Computed values

Crystal; Case; Theory; Remark; Result
isolated slab with 8 metal-atom layers built from bulk ferroelectric Pca21 HfO2 in the (001) orientation; polar axis c, with 1 × (F⁻ added on the positive face and O replaced by F on the negative face) per 26 Å² cell; HSE06 on r2SCAN+rVV10 geometries; "not checked against measurements; rough, as the bare film leaves this phase"; reaction energy per pair of surface charges added to the bare film, consuming HF and releasing H2O (negative = favorable) -0.727 eV
a free-standing (001) film of 6 cation layers cut from polar orthorhombic (Pca21) ZrO2; polar axis c, with 1 × (OH⁻ added on the positive face and H⁺ added on the negative face) per 27 Å² cell; PBEsol on r2SCAN+rVV10 geometries; "not checked against measurements; rough, as the bare film leaves this phase"; E(products) − E(reactants) per pair of charges put on the faces when the bare slab takes up H2O -1.379 eV